First-principles data

hexagonal Fe$_5$Ge$_3$ (space group P6$_3$/mcm), Ni substituting for Fe (Ni$_{Fe}$) (8-fold site), sublattice concentration 1/20 / PBEsol / density of states within about 0.4 eV of the Fermi level 0.932 states/eV per atom / spin polarisation near the Fermi level -56.15 % / net spin moment of the cell 32.63 μB / largest spin moment on one atom 2.036 μB
IrPt2CuAl8 (space group C222) / r2SCAN-L / density of states within about 0.4 eV of the Fermi level 0.412 states/eV per atom
triclinic Sr$_3$OsO$_6$ (space group P$\bar{1}$) / HSE06 / density of states within about 0.4 eV of the Fermi level 0.028 states/eV per atom / spin polarisation near the Fermi level 99.98 % / largest spin moment on one atom 1.087 μB
PtNi6AgAl8 (space group Cmmm) / HSE12s / density of states within about 0.4 eV of the Fermi level 0.280 states/eV per atom